{"formula": "one He atom on a free-standing trigonal prismatic (1H) WS2 monolayer with one top-plane S atom removed", "xc": "RPBE-D3(0) on r2SCAN+rVV10 geometries", "remark": "r2SCAN+rVV10 missed its lab check on the few such cases measured; partly strain, at r2SCAN+rVV10's lattice constant", "energy relative to the free gas (at the transition state for passing through) [eV]": 5.86, "barrier to pass through the sheet from its physisorption well on the upper side [eV]": 5.90}
{"formula": "one He atom on free-standing monolayer h-BN with a triangular nine-atom hole (six B and three N) whose 9 rim atoms each carry one H", "xc": "r2SCAN+rVV10", "remark": "r2SCAN+rVV10 missed its lab check on the few such cases measured", "energy relative to the free gas (at the transition state for passing through) [eV]": 0.019, "adsorption energy (in its physisorption well, negative if bound) [eV]": -0.014, "barrier to pass through the sheet from its physisorption well [eV]": 0.033}
{"formula": "one NH3 molecule on freestanding N-doped porous graphene (pore of one missing six-atom ring, 6 substitutional N atoms at the rim)", "xc": "RPBE-D3(0) on r2SCAN+rVV10 geometries", "remark": "r2SCAN+rVV10 missed its lab check on the few such cases measured; one such state, which may not be the lowest", "energy relative to the free gas (dissociated and chemisorbed) [eV]": 0.321}
{"formula": "isolated argon atom on freestanding graphene with a one-ring, six-atom nanopore whose 6 rim carbons are replaced by nitrogen", "xc": "RPBE-D3(0) on r2SCAN+rVV10 geometries", "remark": "r2SCAN+rVV10 missed its lab check on the few such cases measured; partly strain, at r2SCAN+rVV10's lattice constant", "energy relative to the free gas (at the transition state for passing through) [eV]": 0.92, "barrier to pass through the sheet from its physisorption well [eV]": 1.03}
{"formula": "free-standing h-BN monolayer with one H2O molecule on it and a four-atom pore (one N and its three neighbours removed) whose 6 edge atoms are replaced by O", "xc": "rev-vdW-DF2 on r2SCAN+rVV10 geometries", "remark": "r2SCAN+rVV10 missed its lab check on the few such cases measured; partly strain, at r2SCAN+rVV10's lattice constant", "energy relative to the free gas (at the transition state for passing through) [eV]": 0.52, "barrier to pass through the sheet from its physisorption well [eV]": 0.90}
{"formula": "one He atom on free-standing graphene with a 21.8° tilt boundary of pentagons and heptagons", "xc": "HSE06-D3(BJ) on r2SCAN+rVV10 geometries", "remark": "r2SCAN+rVV10 missed its lab check on the few such cases measured; partly strain, at r2SCAN+rVV10's lattice constant", "energy relative to the free gas (at the transition state for passing through) [eV]": 5.48, "barrier to pass through the sheet from its physisorption well [eV]": 5.50}
{"formula": "single Ar atom on a pristine freestanding 1H-MoSe2 monolayer", "xc": "RPBE-D3(0) on r2SCAN+rVV10 geometries", "remark": "r2SCAN+rVV10 missed its lab check on the few such cases measured; partly strain, at r2SCAN+rVV10's lattice constant", "energy relative to the free gas (at the transition state for passing through) [eV]": 11.21, "barrier to pass through the sheet from its physisorption well [eV]": 11.31}